Computed values

HSE06 with spin–orbit coupling gives MgS/MgS0.875Se0.125 on Zn0.1875Mg0.8125S(001) a CBO (MgS0.875Se0.125 − MgS) of -0.060 eV, a VBO (MgS − MgS0.875Se0.125) of -0.284 eV, a computed band gap of MgS of 4.558 eV and a computed band gap of MgS0.875Se0.125 of 4.214 eV.

HSE06 with spin–orbit coupling gives the junction between Ge0.71875Si0.28125 and Ge, pseudomorphic on Si(001) a CBO (Ge − Ge0.71875Si0.28125) of 0.133 eV, a VBO (Ge0.71875Si0.28125 − Ge) of -0.309 eV, a computed band gap of Ge0.71875Si0.28125 of 0.630 eV and a computed band gap of Ge of 0.455 eV.